Computed values

SrHoSi4N7 in #186 | r²SCAN | electron mass (in the ab plane) 0.44 m_e | electron mass (along c) 0.62 m_e
SrRh2SnBi in P4/nmm | r²SCAN | interband ε2 (3 eV) 5.4 | interband ε2 (5 eV) 6.3
HfCu6Zn5 in #65 | r²SCAN | interband ε2 (0.5 eV) 58 | interband ε2 (0.75 eV) 47 | interband ε2 (1 eV) 48 | interband ε2 (1.25 eV) 40 | interband ε2 (1.5 eV) 30 | interband ε2 (2 eV) 28
SrAgAu in P-6m2 | r²SCAN | volume 25.9 Å³/atom
BaVAs2O8 in P21/c | r2SCAN+U | energy above hull 9 meV/atom | density 4.54 g/cm³
zircon-type ThSiO4 | r²SCAN | electrons per atom (filled shells, Th 6d) 1.3 | band centre from the valence band top (filled shells, Th 6d) -2.97 eV | electrons per atom (filled shells, Th 5f) 0.6 | band centre from the valence band top (filled shells, Th 5f) -1.91 eV | electrons per atom (filled shells, Si 3p) 0.8 | band centre from the valence band top (filled shells, Si 3p) -3.75 eV
Y3Pt8In in #160 | r²SCAN | volume 18.5 Å³/atom
Y4IrSe2S in #74 | r²SCAN | electrons per atom (filled shells, S 3p) 4.7 | band centre from the Fermi level (filled shells, S 3p) -5.04 eV